Simulation summary

When C₁₈H₂₂N₂O₁₀ (space group P1̄, #2) is calculated with r2SCAN+rVV10, the number of 2p electrons per carbon atom in filled states is 2.6, the centroid of the occupied C 2p PDOS (E_VBM = 0) is -5.08 eV, the number of 1s electrons per hydrogen atom in filled states is 0.5, the centroid of the occupied H 1s PDOS (E_VBM = 0) is -6.80 eV, the number of 2p electrons per oxygen atom in filled states is 4.7 and the centroid of the occupied O 2p PDOS (E_VBM = 0) is -4.30 eV.
We ran DFT (r2SCAN) on VYGe (space group P4/nmm, #129) and found that its DOS(EF) is 0.39 per eV per atom.
We ran DFT (r2SCAN) on RuLaAs₂ (space group I4/mmm, #139) and found that its unscreened Drude plasma energy is 3.82 eV, its smallest principal value of unscreened ħω_p is 1.42 eV, its lowest plasmon frequency is 16.51 eV, its LSPR quality factor −ε′/ε″ (λ = 633 nm) is 0.05, its solar absorptance at zero transmittance is 45 % and its VLT (10 nm film) is 27 %.
We ran r2SCAN+rVV10 on AuAs₂F₁₂ (space group P1̄, #2) and found that its electric field gradient (EFG) Vzz at arsenic nuclei is -4.85 ×10²¹ V/m², its electric field gradient asymmetry η at the arsenic nucleus is 0.96, its magnitude of CQ(As) is 36.5 MHz and its highest NQR transition frequency for As is 20.9 MHz.
We ran DFT (r2SCAN) on CuPt₂Sc₄ (space group R3̄m, #166) and found that its hyperbolic window width is 0.00 eV and its average interband contribution to Im(ε) in the 800–2500 nm range is 31.
We ran r2SCAN+rVV10 on TiUK₂Te₄ (space group P2/m, #10) and found that its enthalpy of formation is -1.1 eV/atom.
We ran DFT (r2SCAN) on CaAg4As2 (space group R-3m) (remark: metallic, and in good metals electrons carry most of the heat) and found that its ratio of bulk modulus to shear modulus is 3.46, its longitudinal wave velocity is 3.59 km/s, its shear-wave speed cs is 1.64 km/s, its mean acoustic wave velocity is 1.85 km/s, its characteristic Debye temperature Θ is 203 K and its lower limit of lattice thermal conductivity is 0.52 W/m-K.
When SnTiHfC (space group P6₃mc, #186) is calculated with DFT (r2SCAN), the calculated electronic band gap Eg with SOC included is 0.00 eV.
We ran r2SCAN+U on AgCu(SO4)2 (space group R-3) and found that its electric field gradient (EFG) Vzz at silver nuclei is 4.24 ×10²¹ V/m², its electric field gradient asymmetry η at the silver nucleus is 0.00, its electric field gradient (EFG) Vzz at copper nuclei is -1.73 ×10²¹ V/m², its electric field gradient asymmetry η at the copper nucleus is 0.00, its magnitude of CQ(Cu) is 9.23 MHz and its highest NQR transition frequency for Cu is 4.61 MHz.
When Ta2NbMo (space group F-43m) is calculated with DFT (r2SCAN), the unscreened Drude plasma energy is 8.36 eV, the lowest plasmon frequency is 14.33 eV, the LSPR quality factor −ε′/ε″ (λ = 633 nm) is 0.02, the solar absorptance at zero transmittance is 33 %, the VLT (10 nm film) is 21 % and the average interband contribution to Im(ε) in the 800–2500 nm range is 16.
We ran r2SCAN+rVV10 shifted to the HSE06 gap on ordered Cs₀.₅K₀.₅MgAs (space group P4mm, #99) and found that its zero-frequency electronic refractive index is 2.55, its ion-clamped dielectric constant is 6.52, its refractive index at 589 nm is 2.94, its long-wavelength birefringence is 0.021, its birefringence value (Δn) at λ = 589 nm is 0.069 and its direct absorption edge (α = 1 μm⁻¹) is 1.95 eV.
When La8RuRh2Pd (space group P2/m) is calculated with DFT (r2SCAN), the number of 5d electrons per lanthanum atom in filled states is 2.0, the centroid of the occupied La 5d PDOS (EF = 0) is -1.79 eV, the number of 4f electrons per lanthanum atom in filled states is 0.2, the centroid of the occupied La 4f PDOS (EF = 0) is -2.11 eV, the number of 4d electrons per ruthenium atom in filled states is 7.4 and the centroid of the occupied Ru 4d PDOS (EF = 0) is -2.27 eV.